## (111) face of bare nickel, ordered monolayer of the carboxylic acid C9H18O2 (R-COOH → RCOO* + ½ H2, R = octyl), 5.5 molecules per nm², 2 per cell
optB88-vdW on rev-vdW-DF2 geometries results
remark: not checked against measurements; uncertain by about 0.2 μB
coating-induced spin moment change of the ferromagnetic slab: 0.1 μB per molecule